Simulation summary

When an additional O atom in a-Ni55W45 (in one cell, at the most stable site, with nearby atoms W 2.02, W 2.07, W 2.09, W 2.12, W 2.20 Å away, without zero-point energy) is calculated with RPBE on rescaled r²SCAN geometries (remark: not checked against measurements; a learned potential made the glass), the solution energy per atom at the most stable site relative to triplet O2 gas is -1.75 eV.
We ran rev-vdW-DF2 on the dissociation RhCl(CO)2* → RhCl(CO)* + CO* on the Si-terminated RhSi(011) surface (MnP structure, axis setting b < a < c) precovered with 12.6 Si atoms per nm² (1.58 nm² cell) (remark: this method missed its lab check on clean surfaces' barriers; the search may have missed a lower arrangement of the layer; only an estimate, as no saddle converged) and found that its transition-state energy referenced to the vapor-phase reactant is -1.98 eV and its change in apparent activation energy relative to the clean surface, both measured from the gas phase is 1.04 eV.
We ran HSE06 on Zr on Al's site next to a vacancy of N in wurtzite AlN (P63mc) (charge +1, spin 1/2, about Cs symmetry, nucleus: Al with 4 N at 1.88 to 1.96 Å, 4.75 Å from the atom with the most spin) and found that its e²qQ/h of ²⁷Al is 6.52 MHz, its η_EFG is 0.11, its integrated spin magnetization in the atom's Voronoi volume is 0.006 electrons, its s contribution to the site's PAW-sphere spin magnetisation is 0.001 electrons, its p contribution to the site's PAW-sphere spin magnetisation is 0.002 electrons and its Nd↑ − Nd↓ in the atom's PAW sphere is 0.001 electrons.
We ran LAK on r²SCAN geometries on a Ga atom (bonded to 4 O; 3.50 Å from the defect) at interstitial H (charge +1; as a hydroxyl; nearest metals Ga at 2.5 Å, In at 2.6 Å, In at 2.8 Å, In at 2.8 Å and In at 3.1 Å) in amorphous In-Ga-Zn oxide (In:Ga:Zn = 2:3:1) (remark: such values missed their lab check; a learned potential made the glass) and found that its nuclear quadrupole coupling constant C_Q of ⁷¹Ga is -17.0 MHz.
When P-4m2 Si3Ge with 1.9×10²⁰ Sb atoms/cm³ occupying 0.521% of the Si positions (ordered alloy, periodic array of neutral dopants, site beside 2 Si and 2 Ge, at the undoped r2SCAN lattice, site symmetry mm2, no spin-orbit coupling) is calculated with r2SCAN (remark: the same calculation in HSE06 missed its lab check; another form is close in energy, and other methods may prefer it), the calculated electron-induced band gap change in the pristine host (jellium model, equal carrier density) is 0.001 eV.
We ran HISS on DB_Si (Si2O back-bond configuration) with added Cl near the SiO2/Si(001) interface (1.3 Å into the Si from interface 1) (remark: one site in one model; the site was built around H, so may be tight; a lower structure may be missing; not checked against measurements) and found that its binding energy of Cl relative to a free Cl atom (positive if bound), charge state 0 before and after binding is 4.34 eV, its BE relative to gas-phase atomic Cl (EF − EV = 0 in Si, positive = favorable binding) is 3.94 eV, its binding energy Eb with respect to a free Cl atom (EF at Si mid-gap, Eb > 0 if bound) is 4.34 eV and its Cl binding energy with respect to the isolated atom, Fermi energy at the conduction-band edge of Si (positive if binding is favourable) is 4.34 eV.
When a neutral As atom on N's site in AlN(0001)-2x2 (clean, with Al adatoms) (1.00 nm² cell) is calculated with r²SCAN+rVV10 (remark: includes a rearrangement of the surface), the Hirshfeld charge of the As atom (in the second atomic layer) is -0.17 e and the Hirshfeld charge of the As atom (in the fourth atomic layer) is -0.16 e.
When the ligand transfer F* + AlCl(CH3)2 → CH3* + AlFCl(CH3), which hands CH3 to a top Ti atom (originally bonded to 4 O and 2 F) on fluorinated anatase TiO2(101), with 10.3 F per nm² (1.16 nm² cell) is calculated with transition-state theory on r²SCAN+rVV10 (remark: this method missed its lab check on barriers; a higher saddle may lie on the way; the path was followed in a higher electronic state; the products lie above the transition state), the log10 of the rate per empty site in s⁻¹ for gas-phase reactant at 1 Torr crossing the barrier at 150 °C is 0.3, the log10 of the rate per empty site in s⁻¹ for gas-phase reactant at 1 Torr crossing the barrier at 250 °C is 0.1 and the log10 of the rate per empty site in s⁻¹ for gas-phase reactant at 1 Torr crossing the barrier at 350 °C is -0.1.
When a beryllium-on-gallium substitution paired with a calcium-on-gallium substitution in wurtzite gallium mononitride (net spin 1 μB at charge -1 and 0 μB at charge -2) is calculated with r2SCAN (remark: the pair isn't bound at some charges; such energies were too low in their lab check), the vertical optical emission energy, conduction band to defect, charge -1 before capture is 0.83 eV, the vertical absorption energy for exciting an electron from the defect at charge -2 to the conduction band is 1.86 eV, the classical (Franck-Condon) emission energy for radiative hole capture at charge -2 is 0.51 eV and the vertical photoionisation energy for hole release from charge state -1 is 1.54 eV.
When a tin-on-carbon substitution in 3C-carborundum (F-43m) (charge +3, 3 unpaired electrons, no free-carrier scattering, 1e20 defects/cm³) is calculated with HSE06 (partly with r²SCAN force constants) + T-matrix and Boltzmann transport (remark: the same calculation in r2SCAN missed its lab check on dopants that give free carriers; the defect's scattering is probably a little low; leaves out scattering by the defect's spin or reorientation; may not be converged in the phonon mesh; from a small supercell, whose images affect the defect strongly), the κL reduction at 300 K is 67 % and the additional thermal resistivity at 300 K is 3.8 m K/kW.
We ran PBEsol on HSE06 geometries on a nitrogen-on-oxygen substitution paired with fluorine at an interstitial site in monoclinic zirconium(IV) oxide (P2_1/c) (charge -1, spin 1/2, on the O site with 3 Zr at a mean 2.09 Å, about C1 symmetry, nucleus: N with 3 Zr at 2.12 to 2.18 Å and 1 F at 2.16 Å, part of the defect and with the most spin) (remark: this charge is never the stable one) and found that its a_iso(¹⁴N) is 20.5 MHz, its ¹⁴N anisotropic hyperfine constant b (A∥ = a + 2b) is 33.3 MHz, its quadrupolar coupling constant CQ for nitrogen-14 is 4.96 MHz and its integrated spin magnetization in the atom's Voronoi volume is 0.722 electrons.
We ran B3LYP-D4/C-PCM with 12 explicit outer waters on [VO(H3SiO4)2(H2O)3]+ in water (octahedral, singlet, ligand bound by 2 O, protonated at O ×6; ligand, in any protonation state: silicate) and found that its average distance from vanadium to the oxygen donor atoms of the ligand is 1.787 angstrom, its average V=O bond length is 1.575 angstrom, its average V–OH₂ bond length is 2.180 angstrom, its number of H-bonds donated by the solute to the outer waters is 9 and its number of hydrogen bonds donated to the solute by outer-shell water molecules is 5.
We ran LAK ΔSCF on r²SCAN geometries on a Ti atom (bonded to 5 N at 1.98 to 2.25 Å and 1 Si at 2.98 Å; 2.2 Å from the defect's centre; in the electrode's outer plane) at an O vacancy (2.0 Å into the amorphous SiO2 from the electrode's outer plane) in a stack of sandwich of non-crystalline SiO2 between TiN(001) slabs (oxygen content raised by 1.7 atoms per nm²) (remark: atoms' shifts narrowly missed their lab check; one small model of the interface) and found that its Ti 2p3/2 BE (vs. EF, calibrated to one measured line) is 454.90 eV and its Ti 2p CLS vs. the average BE in the defect-free electrode interior is -0.07 eV.
We ran PBEsol on carbon diffusion along the CSL heterointerface of Ru(0001) and Ti-terminated TiN(111) (matched at 16:13 surface cells, rotated by 13.9°, TiN strained by 0.3% and 0.3%) (remark: the same calculation in r2SCAN missed its lab check; an idealized interface) and found that its Arrhenius activation energy for diffusion along [2-1-10], including any point-defect formation term is 2.58 eV, its Arrhenius activation energy for diffusion along [01-10], including any point-defect formation term is 2.58 eV, its activation energy difference relative to bulk diffusion, along the easiest direction is 1.00 eV and its minimum Qgb plus segregation energy, relative to lattice diffusion is -0.97 eV.
We ran r²SCAN+rVV10 on an N atom (bonded to 2 C and Hf, and to In of the surface; one of 2 alike) of intact adsorbed Hf(NMe2)4 on bare InP(110) surface (coverage 0.68 per nm²) and found that its N-C bond distance is 1.47 angstrom, its N-Hf bond distance is 2.17 angstrom, its N–In bond length to the surface is 2.29 angstrom and its height z (z = 0 at the top heavy atom of the adsorbate-free surface) is 1.7 angstrom.
When interstitial H (charge -1; 2.3 Å into the Al0.25Ga0.75N from the interface at the Ga face (0001) of GaN; nearest its centre are H at 0.0 Å, Al at 1.8 Å and Ga at 1.8 Å) in a stack of Al0.25Ga0.75N grown pseudomorphically on GaN(0001) is calculated with PBEsol on HSE06 geometries (remark: atoms' shifts narrowly missed their lab check; one small model of the interface; the alloy is an ordered stand-in), the initial-state Al 2p binding energy shift due to the defect, for a single atom 1.8 Å from the defect centre is -0.53 eV, the defect-induced Ga 2p BE shift without final-state effects (mean of 2 atoms 1.8 Å from the defect center) is -0.65 eV, the defect-induced N 1s BE shift without final-state effects (mean of 2 atoms 2.3 Å from the defect center, lower signed value of the 2 site types there) is -0.71 eV, the average initial-state N 1s BE shift due to the defect for the 3 atoms in the higher-valued of 2 groups 2.3 Å from its center is -0.48 eV, the initial-state N 1s binding energy shift due to the defect, for a single atom 2.4 Å from the defect centre is -0.67 eV and the defect-induced Ga 2p BE shift without final-state effects (mean of 2 atoms 2.6 Å from the defect center) is -0.32 eV.
When SiH3Cl adsorbed on an IrSi(011) slab (axes b < a < c), Si-terminated and precovered with 8.9 Cl per nm² (1.57 nm² cell) is calculated with r²SCAN+rVV10//rev-vdW-DF2 (remark: the same calculation in rev-vdW-DF2 missed its lab check on clean surfaces), the adsorption energy E_ads (negative = bound) is -0.32 eV.
We ran r²SCAN+rVV10 on one Cr adatom on freestanding perfect h-BN monolayer with the in-plane lattice expanded by 2% biaxially (where it lands, in a periodic sheet of 72 atoms) and found that its absolute HOMO level on the vacuum scale, atom side is -3.71 eV and its LUMO energy relative to the vacuum level on the atom's side is -1.52 eV.
When (Mg, Ge)-codoped w-GaN with Mg on 8.33% and Ge on 8.33% of cation sites (stress-free, one quasi-random Ga40Mg4Ge4N48 cell, uniform polarization reversal through the layered hexagonal structure) is calculated with LDA (remark: not checked against measurements), the barrier height for polarization switching is 425.9 meV per formula unit, the energy of the switched state referenced to the as-built state, dopants staying on the same sites is 1.9 meV per formula unit and the Psp (half the switching charge along c) is 135.7 μC/cm².
When the reaction Ru(Me-amd)2(CO)2* → Ru(CH3NC(CH3)NCH2)(Me-amd)(CO)2* + H* on Ru(0001) precovered with 12.6 Si per nm² (1.59 nm² cell, Me-amd: N,N'-dimethylacetamidinate) is calculated with harmonic transition-state theory on optB88-vdW//rev-vdW-DF2 (remark: the same calculation in rev-vdW-DF2 missed its lab check on clean surfaces' barriers; the surface itself rearranges; the layer rearranges into a higher form than its reference, and a lower one may exist; an adsorbed state may be short-lived; the layer has a lower arrangement that the search missed; the search may have missed a lower arrangement of the layer), the log10 kb (s⁻¹ per site, unit coverages) at 300 °C is -6.2.
We ran r²SCAN+rVV10 on one H2O molecule in As2Se3 in non-crystalline form (at one cell's lowest site, centred 1.5 Å from the nearest atom of the undisturbed glass, closest contact H to Se 2.37 Å, at rest) (remark: a learned potential made the glass) and found that its sum of the net Bader charges of the molecule's atoms is -0.07 e, its largest bond distance within the molecule is 0.979 angstrom, its maximum displacement d_max of any glass atom is 1.95 angstrom, its strain energy stored in the glass is 0.16 eV and its strain energy not recovered on removing the gas is 0.04 eV.
We ran binary-encounter-Bethe (BEB) theory on G0W0 levels//ωB97X-D3(BJ) on gaseous ScO(OH) (name: hydroxooxoscandium) (remark: not checked against measurements) and found that its total electron ionization cross section at 70 eV is 8.45 Å², its total electron ionization cross section at 100 eV is 8.45 Å², its total electron ionization cross section at 200 eV is 7.05 Å², its total electron ionization cross section at 500 eV is 4.32 Å² and its total electron ionization cross section at 1000 eV is 2.67 Å².
When the gas-phase abstraction pathway from SiCl(CH3)3 + OH to SiCl(CH2)(CH3)2 + H2O is calculated with transition-state theory with Eckart tunneling on ωB97M-V//ωB97X-D3(BJ), the log10(k∞/cm³ molecule⁻¹ s⁻¹) at 100 °C is -12.9, the log10(k∞/cm³ molecule⁻¹ s⁻¹) at 200 °C is -12.8, the log10(k∞/cm³ molecule⁻¹ s⁻¹) at 300 °C is -12.7 and the log10(k∞/cm³ molecule⁻¹ s⁻¹) at 400 °C is -12.6.
We ran r2SCAN on a boron-on-silicon substitution paired with antisite silicon on the nitrogen sublattice in β-trisilicon tetranitride (P6_3/m) (on the N site with 3 Si neighbours at a mean 1.73 Å, net spin 1 μB at charge +1 and 0 μB at charge 0) (remark: the same atoms are lower as another defect; such values missed their lab check) and found that its ΔE_rel at q = +1, initial geometry q = 0 is 0.86 eV, its Huang–Rhys factor on the q = +1 potential energy surface, starting from the q = 0 structure is 11, its effective phonon energy ħΩ in charge state +1, along the +1/0 configuration coordinate is 67 meV, its ΔE_rel at q = 0, initial geometry q = +1 is 1.02 eV, its Huang–Rhys factor on the q = 0 potential energy surface, starting from the q = +1 structure is 11 and its effective phonon energy ħΩ in charge state 0, along the +1/0 configuration coordinate is 84 meV.